Calculated properties

We ran r2SCAN on a neutral interstitial boron atom in La<sub>2</sub>Au<sub>7</sub>Al<sub>3</sub> (No. 10) (24-site supercell) and found that its density of states within about 0.4 eV of the Fermi energy is 0.385 states/eV per atom.
We ran optB88-vdW on LiLuS<sub>2</sub> (No. 141) and found that its mean atomic volume is 20 A^3/atom.
We ran r2SCAN on chromium incorporated on the vanadium sublattice (site 1 of 4) in ZrTi<sub>3</sub>V<sub>8</sub> (No. 156) (on 1 of 24 sublattice sites) and found that its density of states within about 0.4 eV of the Fermi energy is 1.728 states/eV per atom.
We ran PBEsol on tellurium incorporated on the indium sublattice in rock-salt InN (No. 225) (on 1 of 16 sublattice sites) and found that its substitution energy is 2.5 eV.
When a (110) film of Hf<sub>2</sub>MnRh (around 9 angstroms thick, outermost manganese swapped out for copper) is calculated with HSE06, the calculated band gap E<sub>g</sub> is 0.0 eV.
We ran r2SCAN on HfNi<sub>6</sub>Sn (No. 123) (remark: doubtful: the average over energy may be far from the value at the Fermi level itself, and can even change the other way) and found that its density of states within about 0.4 eV of the Fermi energy is 0.563 states/eV per atom.
When the (11-20) Ba<sub>2</sub>Pt surface (No. 166) (film thickness 11.3 Å) is calculated with WC, the calculated band gap E<sub>g</sub> is 0.0 eV.
When PtPd<sub>4</sub>Au<sub>4</sub> (No. 139) is calculated with PBEsol, the calculated band gap E<sub>g</sub> is 0.0 eV.
We ran TM on a neutral interstitial oxygen atom in Ta<sub>15</sub>Ru (No. 221) (32-atom simulation cell, Ru-rich chemical potentials) (remark: doubtful: it includes the strain energy of another functional's geometry) and found that its E<sub>form</sub> is -3.7 eV.
When the (100) Nb<sub>5</sub>Fe surface (No. 65) (film thickness 6.8 Å) is calculated with r2SCAN (remark: doubtful: it includes the strain energy of another functional's geometry), the specific surface energy is 2.2 J/m².
We ran r2SCAN on RbCoBiCl<sub>6</sub> (No. 149) and found that its magnetic moment per atom is 0.3 μB/atom.
We ran PBEsol on BaCa3Zr2Ti2O12 (R3m) and found that its calculated band gap E<sub>g</sub> is 2.6 eV.